{"formula": "amorphous HfO2", "case": "reaction Hf-O + H2O → Hf-OH + H-O of one molecule with one Hf-O bond, at one 2.21 Å bond picked as typical, with the attacked Hf bonded to 6 O, and the leaving O to 4 Hf at angles of 92°, 97° and 121° to the bond, at the transition state", "xc": "r²SCAN+rVV10", "remark": "a learned potential made the glass; other bonds change too", "QTAIM charge of the attacked Hf center [e]": 2.61, "leaving O Bader charge [e]": -1.36, "AIM charge on the oxygen atom from the reactant molecule [e]": -1.30, "Bader charge q(H) of the transferred atom [e]": 0.62}
{"formula": "amorphous HfAl2O5", "case": "reaction Hf-O + H2O → Hf-OH + H-O of one molecule with one Hf-O bond, at one 2 Å bond picked as typical, with the attacked Hf bonded to 7 O, and the leaving O to 1 Al and 2 Hf at angles of 103° and 121° to the bond, before the molecule comes", "xc": "r²SCAN+rVV10", "remark": "a learned potential made the glass", "QTAIM charge of the attacked Hf center [e]": 2.61, "leaving O Bader charge [e]": -1.42}
{"formula": "a-HfSiO₄", "case": "reaction Hf-O + HCl → Hf-Cl + H-O of one molecule with one Hf-O bond, at one 2.16 Å bond picked as typical, with the attacked Hf bonded to 7 O, and the leaving O to 1 Si and 2 Hf at angles of 91° and 137° to the bond, at the transition state", "xc": "r²SCAN+rVV10", "remark": "a learned potential made the glass; the attacked bond doesn't fully break", "QTAIM charge of the attacked Hf center [e]": 2.63, "leaving O Bader charge [e]": -1.45, "AIM charge on the chlorine atom from the reactant molecule [e]": -0.57, "Bader charge q(H) of the transferred atom [e]": 0.51}
{"formula": "amorphous Hf2Si2O5N2", "case": "reaction Hf-O + HF → Hf-F + H-O of one molecule with one Hf-O bond, at one 1.96 Å bond picked for a low product, with the attacked Hf bonded to 6 O, and the leaving O to 2 Hf at an angle of 147° to the bond, in the product", "xc": "r²SCAN+rVV10", "remark": "a learned potential made the glass; other bonds change too; the molecule splits at another bond first; the attacked bond doesn't fully break", "QTAIM charge of the attacked Hf center [e]": 2.72, "leaving O Bader charge [e]": -1.32, "AIM charge on the fluorine atom from the reactant molecule [e]": -0.77, "Bader charge q(H) of the transferred atom [e]": 0.65}